Simulation summary

Compound; System; Method; Remark; Result
gas-phase reaction [Mo(NEtMe)4]2 → 2 Mo(NEtMe)4; -; r2SCAN-D4//PBE0-D3(BJ); "not checked against measurements; the dimer is a loose pair"; dissociation enthalpy at 298 K 24.4 kJ/mol
gas-phase reaction [Mo(OEt)4]2 → 2 Mo(OEt)4; -; PBE0-D3(BJ); "not checked against measurements; a ground state's spin is unsure"; "dissociation enthalpy at 298 K 187.0 kJ/mol; reaction entropy at 298 K and 1 bar 241 J/(mol K)"
gas-phase reaction [InMe2(OAc)]2 → 2 InMe2(OAc); -; CCSD(T)//PBE0-D3(BJ); not checked against measurements; dissociation enthalpy at 298 K 90.3 kJ/mol
the gas-phase reaction [Lu(OMe)3]2 → 2 Lu(OMe)3; -; ωB97M-V//PBE0-D3(BJ); not checked against measurements; "dissociation enthalpy at 298 K 280.5 kJ/mol; Gibbs energy of reaction at 298 K and 1 bar 212 kJ/mol; Gibbs energy of reaction at 500 K and 1 bar 162 kJ/mol; Gibbs energy of reaction at 700 K and 1 bar 113 kJ/mol"
the gas-phase reaction [NbI5]2 → 2 NbI5; -; PBE0-D3(BJ); not checked against measurements; "dissociation enthalpy at 298 K 74.3 kJ/mol; reaction entropy at 298 K and 1 bar 205 J/(mol K)"
gas-phase reaction Rh2Cl2(PF3)4 → 2 RhCl(PF3)2; -; r2SCAN+rVV10//PBE0-D3(BJ); not checked against measurements; dissociation enthalpy at 298 K 223.8 kJ/mol
gas-phase reaction [ZrF4]2 → 2 ZrF4; -; CCSD(T)//PBE0-D3(BJ); not checked against measurements; dissociation enthalpy at 298 K 104.5 kJ/mol
gas-phase reaction [In(SiMe3)3]2 → 2 In(SiMe3)3; -; PBE0-D3(BJ); not checked against measurements; "dissociation enthalpy at 298 K 110.5 kJ/mol; reaction entropy at 298 K and 1 bar 307 J/(mol K)"
gas-phase reaction Ta2(CH3O)10 → 2 Ta(CH3O)5; -; optB88-vdW//PBE0-D3(BJ); not checked against measurements; dissociation enthalpy at 298 K 150.3 kJ/mol
gas-phase reaction [Sb(OMe)3]2 → 2 Sb(OMe)3; -; ωB97M-V//PBE0-D3(BJ); not checked against measurements; "dissociation enthalpy at 298 K 64.4 kJ/mol; Gibbs energy of reaction at 298 K and 1 bar 1 kJ/mol; Gibbs energy of reaction at 500 K and 1 bar -44 kJ/mol; Gibbs energy of reaction at 700 K and 1 bar -87 kJ/mol"
gas-phase reaction [In(OH)3]2 → 2 In(OH)3; -; PBE0-D3(BJ); not checked against measurements; "dissociation enthalpy at 298 K 195.3 kJ/mol; reaction entropy at 298 K and 1 bar 159 J/(mol K)"
gas-phase reaction [Ge(NH2)2]2 → 2 Ge(NH2)2; -; ωB97M(2)//PBE0-D3(BJ); not checked against measurements; dissociation enthalpy at 298 K 76.5 kJ/mol
the gas-phase reaction [IrCl(cod)]2 → 2 IrCl(cod); cod: 1,5-cyclooctadiene; ωB97M(2)//PBE0-D3(BJ); not checked against measurements; dissociation enthalpy at 298 K 266.7 kJ/mol
the gas-phase reaction [Ca(OMe)2]2 → 2 Ca(OMe)2; -; r2SCAN-D4//PBE0-D3(BJ); not checked against measurements; dissociation enthalpy at 298 K 228.7 kJ/mol
gas-phase reaction [Zn(CF3)2]2 → 2 Zn(CF3)2; -; PBE0-D3(BJ); "not checked against measurements; the dimer is a loose pair"; "dissociation enthalpy at 298 K 34.2 kJ/mol; reaction entropy at 298 K and 1 bar 152 J/(mol K)"
gas-phase reaction [Zn(SMe)2]2 → 2 Zn(SMe)2; -; PBE0-D3(BJ); not checked against measurements; "dissociation enthalpy at 298 K 140.0 kJ/mol; reaction entropy at 298 K and 1 bar 188 J/(mol K)"